DFT results

## SrAl2Si2 (P-3m1, No. 164)
DFT (r2SCAN) results
shear modulus: 44 GPa
Young's modulus: 107 GPa

## Sc2SeS2 (Fddd, No. 70)
r2SCAN+rVV10 results
net magnetic moment: 0.00 μB/atom

## RbGdW2O8 (C2/c, No. 15)
r2SCAN+U+rVV10 results
density: 7.62 g/cm³
energy above competing phases: -43 meV/atom

## Y3Si4 (Immm)
DFT (r2SCAN) results
volume: 20.5 Å³/atom

## K4P3 (Cmcm, No. 63)
DFT (r2SCAN) results
shear modulus: 12 GPa
Young's modulus: 31 GPa

## W3Be2B2 (Immm, No. 71)
DFT (r2SCAN) results
density: 13.85 g/cm³
energy above competing phases: 51 meV/atom
cohesive energy: 6.58 eV/atom
states at Fermi level: 0.26 per eV per atom

## SrZnGe (0001) (P63/mmc, No. 194)
DFT (r2SCAN) results
work function: 1.67 eV

## Ac2InTe (R-3m, No. 166), neutral indium vacancy, μ_In at the In-rich limit
r2SCAN+rVV10 results
formation energy: 1.53 eV